compound	space group	method	remark	computed band gap [eV]	expt.
Li4SrCu3F12	Im-3	DFT-HSE06	-	5.55	-
TlLa3O6	Ia-3, #206	DFT-HSE06	-	2.33	-
Ac3Au3Sb4	I-43d	DFT-HSE06	-	0.95	-
CoGa3O6	P21/m, #11	DFT-r2SCAN	-	1.58	-
Ba3H2Si2O6	R-3m, #166	DFT-HSE06	-	5.92	-
Fe6Rh7Ga	R-3, #148	DFT-r2SCAN	-	0.00	-
Ba2MgO3	C2/c, #15	DFT-HSE06	-	5.08	-
GeSi2O6	Pnma, #62	DFT-HSE06	-	6.00	-
SrZrN2	P63/mmc, #194	DFT-HSE06	-	1.42	-
Cs3Ir8O16	C2/m, #12	DFT-r2SCAN	-	0.00	-
KLa8AlTi3Ta8O40	P-1, #2	DFT-r2SCAN	-	3.15	-
MgSn2WO6	R3, #146	DFT-HSE06	-	2.46	-
Mg3Cd5Hf4O16	C2, #5	r2SCAN+rVV10	-	2.72	-
Sr2BiTaO6	P21/c, #14	DFT-HSE06	-	3.51	-
Tl4SiCS6	P-1	evGW0	-	2.81	-
GaAlSbAs	R3m	DFT-HSE06	-	0.22	-
stannite Cu2ZnSiTe4	I-42m	DFT-PBEsol	without spin-orbit coupling	0.21	band gap = 1.47 eV (tetragonal)
Mg3In28CrN32	P3m1, #156	r2SCANh	-	1.04	-
Sc15As8	P-4m2, #115	DFT-r2SCAN	-	0.00	-
Li3Al3SbAsTe2Br2	Pmm2, #25	DFT-HSE06	-	1.91	-
CuSn2Sb3	Cc, #9	DFT-HSE06	-	0.00	-
Na3TlLa3YSe8	R-3m, #166	an optimally tuned hybrid with spin-orbit coupling	-	2.44	-
MgZr2Cu2	P4/mbm, #127	DFT-r2SCAN	-	0.00	-
CuGaTeS	Cc	DFT-HSE06	-	1.62	-